α-AlF3(01-12) with an added AlF3 monomer, reaction Al(NMe2)* + 2 F* → AlF2(NMe2)(g) at the added Al atom (originally bonded to 5 F), lateral cell area of 1.92 nm² / r²SCAN+rVV10 (remark: not checked against measurements) / energy cost of releasing the etch product from the surface into the gas phase: 4.04 eV
chlorinated monoclinic HfO2(-111), with 9.2 Cl per nm², reaction Hf(dmae)2* + 2 Cl* → Hf vacancy + HfCl2(dmae)2(g) (dmae = 2-dimethylaminoethoxide) at a top Hf atom (originally bonded to 4 O and 3 Cl), 1.31 nm² cell / r²SCAN+rVV10 (remark: not checked against measurements; includes the strain of a crowded layer; may include a rearrangement of the surface) / energy cost of releasing the etch product from the surface into the gas phase: 2.14 eV